First-principles data

ordered YSc$_{2.5}$In$_{0.5}$N$_{4}$ in C222 was studied in r2SCAN, where its conduction-band effective mass equals 0.30 mₑ. Ti$_{2}$ZrPb$_{3}$O$_{9}$ in Cmmm was studied in LAK (remark: doubtful), where its conduction-band effective mass equals 0.79 mₑ. Within PBE, MoW$_{2}$O$_{9}$ in P$\bar{3}$m1 (-0.8% uniaxial strain along [0001]) (remark: doubtful: the gap is so narrow that the bands may be inverted) is found to have a conduction-band effective mass of 0.21 mₑ. S1 Sb2 Se1 Te1 in R3m was studied in r2SCAN+rVV10, where its conduction-band effective mass equals 0.79 mₑ. Ga$_{2}$AlN$_{3}$ in Cmcm was studied in rev-vdW-DF2, where its conduction-band effective mass equals 0.21 mₑ. Ti$_{2}$CaPbO$_{6}$ in Cmcm was studied in PBEsol (remark: doubtful), where its conduction-band effective mass equals 0.72 mₑ. cubic perovskite caesium cadmium fluoride was studied in GLLB-SC, where its conduction-band effective mass equals 0.48 mₑ. ordered CuAl$_{0.5}$Ga$_{0.5}$O$_{2}$ in Imm2 was studied in LDA, where its conduction-band effective mass equals 0.56 mₑ. Within vdW-DF2, calcium lanthanum sulphide in I$\bar{4}$2d is found to have a conduction-band effective mass of 0.60 mₑ. Within r2SCAN, AlIn$_{3}$Sc$_{2}$N$_{6}$ in Pm (-2% uniaxial strain along [100]) is found to have a conduction-band effective mass of 0.48 mₑ. SnZrSr$_{2}$O$_{6}$ in I4/m was studied in LDA, where its conduction-band effective mass equals 0.51 mₑ. Within revPBE, caesium hexafluorohafnate in P$\bar{3}$m1 is found to have a conduction-band effective mass of 1.41 mₑ. Within PBE, AgLi$_{3}$C$_{2}$O$_{6}$ in C2/m (at 12 GPa) (remark: doubtful) is found to have a conduction-band effective mass of 1.05 mₑ. WSi$_{3}$O$_{8}$ in C2 was studied in PBE (remark: doubtful: a missing or small moment may come from starting with too little spin, or none), where its conduction-band effective mass equals 3.24 mₑ. SrPbTiSnO6 in P4/nmm was studied in PBE (remark: doubtful), where its conduction-band effective mass equals 0.72 mₑ. Within SCAN, GaBP$_{2}$ in R3m is found to have a conduction-band effective mass of 0.32 mₑ.